First-principles data

TiVAs [P4/nmm] was studied in DFT (PBEsol), where its electronic density of states near the Fermi level (within about 0.2 eV) equals 0.646 states/eV per atom, its arithmetic mean of the Voigt and Reuss shear moduli equals 75.80 GPa, its Young's modulus E in the Hill approximation equals 190.8 GPa, its C11 equals 195.8 GPa, its C12 equals 100.5 GPa and its C13 equals 89.53 GPa.

Within WC, Ce1 Fe1 Ge3 [I4mm, #107] (remark: doubtful: the average over energy may be far from the value at the Fermi level itself, and can even change the other way) is found to have an electronic density of states near the Fermi level (within about 0.2 eV) of 1.112 states/eV per atom.

Hf3 N1 Ti1 [Pm-3m, #221] was studied in WC, where its electronic density of states near the Fermi level (within about 0.2 eV) equals 0.984 states/eV per atom.

Al3 La1 Zn1 [I-4m2, #119] (keeping the LaZnGa3 lattice) was studied in BEEF-vdW, where its electronic density of states near the Fermi level (within about 0.2 eV) equals 0.303 states/eV per atom.

A15 Nb3Ge (+3% [001] uniaxial strain) was studied in r2SCAN meta-GGA, where its electronic density of states near the Fermi level (within about 0.2 eV) equals 1.050 states/eV per atom and its longitudinal stress in uniaxial tension (+) or compression (−) equals 5.032 GPa.

Al1 Si1 Sr1 [Cmcm, #63] (keeping the CaAlSi lattice) was studied in revTPSS, where its electronic density of states near the Fermi level (within about 0.2 eV) equals 0.499 states/eV per atom.

Within DFT-LDA, SnGe5 [P3m1] (at 3 GPa) is found to have an electronic density of states near the Fermi level (within about 0.2 eV) of 0.050 states/eV per atom.

Within HSE12s, C1 N1 V1 W3 [Imm2, #44] ((010) in-plane biaxial strain of -1.5%) is found to have an electronic density of states near the Fermi level (within about 0.2 eV) of 0.251 states/eV per atom, a strain energy of 14.11 meV per atom and a mean in-plane stress σ∥ (positive = tensile) of -13.52 GPa.

Within r2SCAN meta-GGA, Hg1 Sn1 Yb1 [P63mc, #186] (remark: doubtful: two programs disagree under PBEsol) is found to have an electronic density of states near the Fermi level (within about 0.2 eV) of 0.569 states/eV per atom.

Ag3 As1 Se4 [P-43m, #215] ((111) in-plane biaxial strain of -0.8%) was studied in PBEsol+SOC (remark: doubtful), where its electronic density of states near the Fermi level (within about 0.2 eV) equals 0.417 states/eV per atom.

Within HSE12s, Co1 Si1 Sr1 [P4/nmm, #129] is found to have an electronic density of states near the Fermi level (within about 0.2 eV) of 0.399 states/eV per atom.

Within HSE06 hybrid DFT, NbTaMo4 [P3m1] is found to have an electronic density of states near the Fermi level (within about 0.2 eV) of 0.438 states/eV per atom.

Al7 Pt1 [Fmmm, #69] was studied in DFT (PBEsol), where its electronic density of states near the Fermi level (within about 0.2 eV) equals 0.333 states/eV per atom.

Ba2 F2 O1 Se2 V2 [I4/mmm, #139] was studied in PBEsol+SOC (remark: not the ground state), where its electronic density of states near the Fermi level (within about 0.2 eV) equals 0.593 states/eV per atom, its maximum site-projected spin moment equals 2.097 μ_B and its largest magnitude of the atomic orbital moment μL equals 0.011 μ_B.

Within HSE06 hybrid DFT, Al4 Cu2 Ir1 Ni1 [Pmmm, #47] is found to have an electronic density of states near the Fermi level (within about 0.2 eV) of 0.255 states/eV per atom.

Within vdW-DF3-opt2, C1 Nb1 [Cmcm, #63] is found to have an electronic density of states near the Fermi level (within about 0.2 eV) of 0.368 states/eV per atom and a mean carrier speed at the Fermi energy of 5.427 10⁵ m/s.

Al3 Ge2 La3 Rh1 [P-62m, #189] was studied in WC, where its electronic density of states near the Fermi level (within about 0.2 eV) equals 0.383 states/eV per atom.

Within TM, CoSbS [Pmn21] (on the lattice of CoAsS) is found to have an electronic density of states near the Fermi level (within about 0.2 eV) of 0.105 states/eV per atom.

Within HSE06 hybrid DFT, Cu1 In1 La2 Si2 [P-6m2, #187] (keeping the La2AgCuSi2 lattice) is found to have an electronic density of states near the Fermi level (within about 0.2 eV) of 0.576 states/eV per atom.

Mg1 Sc1 Si2 [P4/mmm, #123] (keeping the MgScGe2 lattice) was studied in AM05, where its electronic density of states near the Fermi level (within about 0.2 eV) equals 0.494 states/eV per atom.

Within sX-LDA, As1 Ba1 Si1 [P-6m2, #187] is found to have an electronic density of states near the Fermi level (within about 0.2 eV) of 0.387 states/eV per atom and a mean carrier speed at the Fermi energy of 7.742 10⁵ m/s.

Ge1 Zn1 [Cm, #8] was studied in DFT (PBEsol), where its electronic density of states near the Fermi level (within about 0.2 eV) equals 0.456 states/eV per atom.

Ir1 Ni1 V1 W1 [Pmmm, #47] was studied in WC, where its electronic density of states near the Fermi level (within about 0.2 eV) equals 0.599 states/eV per atom and its mean carrier speed at the Fermi energy equals 4.650 10⁵ m/s.

Within HSE06 hybrid DFT, HfAs [R3m] is found to have an electronic density of states near the Fermi level (within about 0.2 eV) of 0.132 states/eV per atom.

WMoPt2 [I4/mmm] was studied in DFT (PBEsol), where its electronic density of states near the Fermi level (within about 0.2 eV) equals 0.764 states/eV per atom, its mean carrier speed at the Fermi energy equals 3.931 10⁵ m/s, its arithmetic mean of the Voigt and Reuss shear moduli equals 161.6 GPa, its Young's modulus E in the Hill approximation equals 413.8 GPa, its C11 equals 432.0 GPa and its C12 equals 292.0 GPa.

Within DFT (PBEsol), Pd1 Pt3 [I4/mmm, #139] is found to have an electronic density of states near the Fermi level (within about 0.2 eV) of 1.815 states/eV per atom, a mean carrier speed at the Fermi energy of 3.271 10⁵ m/s, a free-carrier plasma energy averaged over all directions of 6.954 eV, an ωp (basal plane) of 7.237 eV, an ωp ∥ c of 6.351 eV and a ρ × λ (directional average) of 4.413 10⁻¹⁶ Ω m².

As4 Ir1 Ni1 Ru2 Sr2 [C222, #21] ((010) in-plane biaxial strain of -1.2%) was studied in rev-vdW-DF2, where its electronic density of states near the Fermi level (within about 0.2 eV) equals 0.561 states/eV per atom, its strain energy equals 1.933 meV per atom and its mean in-plane stress σ∥ (positive = tensile) equals -1.553 GPa.

Ni4 Si1 Y1 [Cmmm, #65] was studied in DFT (PBEsol), where its electronic density of states near the Fermi level (within about 0.2 eV) equals 0.606 states/eV per atom.

Within DFT (PBEsol), Hf2ZrVN4 [Pmmm] (on the lattice of Hf2ZrTiN4) is found to have an electronic density of states near the Fermi level (within about 0.2 eV) of 0.445 states/eV per atom, a spin polarisation in the vicinity of the Fermi level of 19.38 % and a maximum site-projected spin moment of 1.183 μ_B.

Mo1 N4 Ta1 W2 [Amm2, #38] was studied in DFT (PBEsol), where its electronic density of states near the Fermi level (within about 0.2 eV) equals 0.436 states/eV per atom, its arithmetic mean of the Voigt and Reuss shear moduli equals 196.0 GPa, its Young's modulus E in the Hill approximation equals 502.5 GPa, its νH equals 0.282, its polycrystalline longitudinal sound velocity equals 6.715 km s⁻¹ and its transverse sound velocity vt of the polycrystalline aggregate equals 3.701 km s⁻¹.

Within HSE06 hybrid DFT, Al1 Si2 Sr1 [P-3m1, #164] (keeping the LaAlSi2 lattice) (remark: doubtful) is found to have an electronic density of states near the Fermi level (within about 0.2 eV) of 0.187 states/eV per atom.

N1 Os2 [P63/mmc, #194] was studied in DFT (PBEsol), where its electronic density of states near the Fermi level (within about 0.2 eV) equals 0.647 states/eV per atom.